Computed values

compound, system, theory, shortest O-Mo distance [Å], Bader charge of the O solute [e], "expansion normal to the boundary, relative to the clean one [Å]"
O-doped Σ19 (116)[1-10] symmetric tilt grain boundary of bcc Mo, "at interstitial sites, 1.63 atoms nm⁻² of solute", DFT-r2SCAN, 2.01, -1.22, 0.14